At the LDA level, Cd2ZnHgTe4 (Pm, monoclinic) shows a formation energy per atom of -0.3 eV per atom.